1. ZrSiC2 (R3m): PET-OMat-S (machine-learned potential) single-crystal elastic constant C44 23.05 GPa, ν_H 0.341, longitudinal acoustic velocity (polycrystalline average) 7.165 km/s, transverse acoustic velocity v_T in polycrystalline form 3.521 km/s, elastic Debye temperature θ_D 493.6 K